Computed values

We ran PBE+D3 on a neutral V(Li) center (next to 6 Cl) in Li₄Cl₃Br in R3̄m (32-site supercell) (remark: doubtful: the moment doesn't fit the electron count, so bands are partly filled on this k-mesh) and found that its net spin moment of the cell is 0.635 μB and its largest spin moment on one atom is 0.165 μB. When the (001) surface plane of iron diselenide (FeSe₂) in Pa3̄ (11.4 Å thick film) is calculated with r2SCAN (remark: doubtful), the electron affinity is 4.58 eV.